Q: What does DD-r²SCAN + one-dimensional multiphonon theory with HSE06 coupling give for Ba on Hf's site in monoclinic HfO2 in P21/c (net spin 1 μB at charge +1 and 0 μB at charge 0) (remark: the host also self-traps holes; from an extrapolated curve; near or past the s-wave limit, so it only shows fast capture; such values missed their lab check badly, and real capture can be far faster)?
A: The direct non-radiative multiphonon capture cross-section for holes at 300 K, defect initially in charge state 0 is 6.8e-14 cm².